Computed values

## MoTe4Br, neutral Mo vacancy in a sheet, 36-atom cell
LDA results
electron affinity: 4.4 eV

## HgCdBeSe3(11-20) (No. 156), thickness t = 8.1 Å
PBEsol results
surface energy: 0.2 J/m2

## Ge4P2BrCl, 2D form
r²SCAN results
remark: doubtful
electron affinity: 4.2 eV

## silica, (100)-oriented film, thickness ~8 Å, Se replacing the outermost O atoms
LDA results
ionization potential: 5.9 eV